DFT results

According to HSE06, BaThS3 (space group Cmcm) has an energy of formation of -2.27 eV per atom.
According to r2SCAN+rVV10, cubic NaAsF6 (space group Pn-3, No. 201) has an energy of formation of -2.61 eV per atom.
According to r2SCAN, tetragonal MnTlTe2 (space group I-4m2, No. 119) has an energy of formation of -0.35 eV per atom.
According to optB86b-vdW, hexagonal SrO (space group P6_3/mmc, No. 194) has an energy of formation of -2.81 eV per atom. Measurements on SrO (Fm-3m) find a formation enthalpy of -3.061 eV/atom (298.15 K).
At the r2SCAN+rVV10 level, orthorhombic HfRb2Se3 (space group Cmcm, No. 63) shows an energy of formation of -1.57 eV per atom.
At the r2SCAN level, NaCl-type SnAs shows an energy of formation of -0.05 eV per atom.
According to PBEsol, tetragonal Cu2KTe2 (space group I4/mmm, No. 139) has an energy of formation of -0.39 eV per atom.
At the r2SCAN level, orthorhombic FeLuB4 (space group Cmmm, No. 65) shows an energy of formation of -0.62 eV per atom.
According to r2SCAN, rhombohedral RaLiCl3 (space group R-3c, No. 167) has an energy of formation of -2.55 eV per atom.
According to r2SCAN+rVV10, tetragonal CuTlSe (space group P4/nmm, No. 129) has an energy of formation of -0.29 eV per atom. As measured, it has a formation enthalpy of -81.37 kJ/mol, or -0.2811 eV/atom (298 K, EMF).
According to r2SCAN+rVV10, KBaBi (space group P-62m) has an energy of formation of -0.88 eV per atom.
According to r2SCAN, K2Pb2Se3 (space group I213) has an energy of formation of -0.93 eV per atom.
At the HSE06 level, monoclinic NbBiO4 (space group P2/c, No. 13) shows an energy of formation of -2.12 eV per atom.
According to r2SCAN, cubic CuCaH3 (space group Pm-3m, No. 221) has an energy of formation of -0.36 eV per atom.
At the r2SCAN level, stannite Cu2ZnSiTe4 (space group I-42m) shows an energy of formation of -0.23 eV per atom.
At the PBE level, hexagonal SnInSr (space group P6_3mc, No. 186) shows an energy of formation of -0.47 eV per atom.
At the r2SCAN level, TaReSi (space group P-62m) shows an energy of formation of -0.53 eV per atom.
At the r2SCAN level, rhombohedral AlZnSbTe (space group R3m, No. 160) shows an energy of formation of -0.41 eV per atom.
According to r2SCAN, orthorhombic BaSb2Xe5F22 (space group Fmmm, No. 69) has an energy of formation of -1.76 eV per atom.
At the r2SCAN level, CaCu5-type Fe5Y (space group P6/mmm, No. 191) shows an energy of formation of 0.01 eV per atom.
According to r2SCAN+rVV10, orthorhombic Cu3Na3P2 (space group Cmcm, No. 63) has an energy of formation of -0.34 eV per atom.
At the r2SCAN level, tetragonal AlGaHfSi (space group I-4m2, No. 119) shows an energy of formation of -0.30 eV per atom.
At the PBEsol level, rock-salt SnP (space group Fm-3m, No. 225) shows an energy of formation of -0.07 eV per atom.
At the PBEsol level, monoclinic Sb2SiO5 (space group C2/c, No. 15) shows an energy of formation of -1.88 eV per atom.
At the r2SCAN+rVV10 level, rhombohedral K2SiH3F3 (space group R3m, No. 160) shows an energy of formation of -1.86 eV per atom.
At the r2SCAN+rVV10 level, hexagonal InRbGe (space group P6_3/mmc, No. 194) shows an energy of formation of -0.22 eV per atom.
According to PBE, FePd2Cu (space group I4/mmm) has an energy of formation of -0.11 eV per atom.
At the r2SCAN level, trigonal Li5S2Br (space group P3m1, No. 156) shows an energy of formation of -1.53 eV per atom.
At the r2SCAN level, HfRe2Si (space group Fm-3m) shows an energy of formation of -0.12 eV per atom.
According to r2SCAN, cubic Be4CuNb (space group F-43m, No. 216) has an energy of formation of 0.03 eV per atom.
According to r2SCAN+rVV10, rhombohedral Sb2TeI2O15 (space group R3c, No. 161) has an energy of formation of -0.80 eV per atom.
According to PBEsol, LiAlSi (space group P63mc) has an energy of formation of -0.19 eV per atom.